Calculated properties

* MoPt5V4 (110) (No. 123), 7.6-Å-thick slab: vdW-DF-C09 (remark: doubtful: it includes the strain energy of another functional's geometry) surface energy per unit area 3.32 J/m²
* Mg3RuPd2Sn3 (P-62m), (10-10) surface, 6.6 Å film: PET-MAD-S 1.6 (machine-learned potential) surface energy per unit area 1.18 J/m²
* LaYIrGa (Amm2), (010) surface, 4.2 Å film: BEEF-vdW (remark: doubtful: it includes the strain energy of another functional's geometry) surface energy per unit area 0.88 J/m²
* Co4CuSe8 (001) (No. 216), 9.8-Å-thick slab: MACE-MPA-0 (machine-learned potential) surface energy per unit area 0.43 J/m²
* CuIn2Ni2 (11-20) (No. 156), 6.3-Å-thick slab: DFT-HSE06 (remark: doubtful: it includes the strain energy of another functional's geometry) surface energy per unit area 1.12 J/m²
* CsSSe2V (010) (No. 2), 13.1-Å-thick slab: r2SCAN+rVV10 (remark: doubtful: it includes the strain energy of another functional's geometry) surface energy per unit area 0.40 J/m²
* Ca3Al2O6 (I4/mmm), (101) surface, 10.8 Å film: vdW-DF3-opt1 (remark: doubtful: it includes the strain energy of another functional's geometry) surface energy per unit area 1.13 J/m²
* Mn3Si (trimanganese silicide) (No. 59), (100) facet, 6.1-Å-thick slab: DFT-PBEsol (remark: doubtful) surface energy per unit area 2.30 J/m²
* MoV5 (010) (No. 12), 8.5-Å-thick slab: HISS (remark: doubtful: it includes the strain energy of another functional's geometry) surface energy per unit area 2.78 J/m²
* AlMgNiRu (110) (No. 216), 4.2-Å-thick slab: r2SCAN+rVV10 surface energy per unit area 2.01 J/m²
* Ba5Sr2 (11-20) (No. 166), 10.2-Å-thick slab: r2SCAN+D4 surface energy per unit area 0.37 J/m²
* CrIr4 (001) (No. 87), 3.8-Å-thick slab: DFT-PBEsol surface energy per unit area 3.33 J/m²